DFT results

1. wurtzite AlN, defect pair of Si replacing Al and Ti replacing Al, charge -1, spin 3/2, about C1 symmetry, nucleus: Ti with 4 N at 2.07 to 2.24 Å, part of the defect and with the most spin: r2SCAN on HSE06 geometries (remark: transition-metal guests' couplings missed their lab check; the orbital term is left out, and may be large; in a test radical the isotropic part was over 25% off the all-electron value) A_dip(⁴⁷Ti) (A∥ = A_iso + 2A_dip) -1.68 MHz
2. MgO in Fm-3m, Ti on Mg's site next to interstitial H, charge 0, spin 1/2, about Cs symmetry, nucleus: Ti with 1 H at 1.62 Å and 6 O at 2.15 to 2.18 Å, part of the defect and with the most spin: HSE06 (remark: transition-metal guests' couplings missed their lab check; the orbital term is left out, and may be large) A_dip(⁴⁷Ti) (A∥ = A_iso + 2A_dip) 16.4 MHz